Simulation summary

NaZr2VF11 (No. 12) / PBEsol / largest atomic spin magnetic moment: 2.280 μB
MgCo2V2O8 (No. 12) / r²SCAN+rVV10 / largest atomic spin magnetic moment: 2.604 μB
BaSr3Cu2Si4O14 (Cm) / r²SCAN0 / largest atomic spin magnetic moment: 0.823 μB / ΔE_mix vs. P-421m Ba2CuSi2O7 and P-421m Sr2CuSi2O7: -0.105 meV atom⁻¹
Bi3TaO7 (No. 20), tungsten at the tantalum position, 1 in 4 / r2SCAN (remark: doubtful: differences from other cells or methods may come from unequal k-meshes, smearings or other settings) / largest atomic spin magnetic moment: 0.413 μB
zircon-type HoPO4 / r²SCAN+SOC / largest atomic spin magnetic moment: 3.826 μB / max. abs. orbital moment on a single atom: 2.802 μB
Co2Cu5 (No. 71), (100) facet, 6.1 Å film / PBEsol / largest atomic spin magnetic moment: 1.680 μB
FeWO4Cl (No. 129), two-dimensional crystal, 1 layer / r²SCAN+rVV10+SOC (remark: not the ground state) / largest atomic spin magnetic moment: 4.043 μB / max. abs. orbital moment on a single atom: 0.005 μB
Sr2UCu2S5 (No. 12), (010) facet, 7.8 Å film / HSE12 / largest atomic spin magnetic moment: 2.434 μB
PuCl3 (No. 176), (0001) facet, 4.2 Å film / LDA+U+SOC / largest atomic spin magnetic moment: 4.644 μB / max. abs. orbital moment on a single atom: 3.814 μB
TiBi2FeO6 (No. 146) / TM / largest atomic spin magnetic moment: 3.550 μB
MgPdCuO4 (No. 74) / r²SCAN+D3(BJ)-ATM / largest atomic spin magnetic moment: 0.676 μB
LiGdS2 (R-3m) / r2SCAN / largest atomic spin magnetic moment: 6.766 μB
Ta2VO6 (P42/mnm) / Hartree-Fock (remark: not the ground state) / largest atomic spin magnetic moment: 2.523 μB
Sr4HgPb2 (No. 166), gallium at the lead position, 1 in 8 / r2SCAN / largest atomic spin magnetic moment: 0.310 μB
Rb2VF2Br4 (No. 139), (101) facet, 11.6 Å film / PBEsol+SOC / largest atomic spin magnetic moment: 0.956 μB / max. abs. orbital moment on a single atom: 0.061 μB
GdSnO (No. 129) / PBEsol+D3(BJ)+U+SOC / largest atomic spin magnetic moment: 6.823 μB / max. abs. orbital moment on a single atom: 0.008 μB
NaCr5Se8 (No. 12) / LDA / largest atomic spin magnetic moment: 3.374 μB
Mn2CoAl (No. 216) / TM (remark: doubtful: the moment doesn't fit the electron count, so bands are partly filled on this k-mesh) / largest atomic spin magnetic moment: 3.450 μB
9M-BaIrO3 / HSEsol / largest atomic spin magnetic moment: 0.676 μB
HoAu2 (No. 139), (001) facet, 4.5 Å film / PBEsol+SOC / largest atomic spin magnetic moment: 3.371 μB / max. abs. orbital moment on a single atom: 3.817 μB
In2Ge2O7 (Fd-3m), Ca substituting for In, 1 in 8 / DD-r²SCANH (remark: doubtful: the run may have ended in a false, metastable or unconverged electronic or spin state) / largest atomic spin magnetic moment: 0.135 μB
Sc3RuCo2Sn3 (No. 189) / r2SCAN (remark: doubtful) / largest atomic spin magnetic moment: 1.013 μB
GdMnGe2O7 (No. 67) / r2SCAN / largest atomic spin magnetic moment: 6.757 μB
NbMo2Se6, two-dimensional crystal / r2SCAN / largest atomic spin magnetic moment: 0.380 μB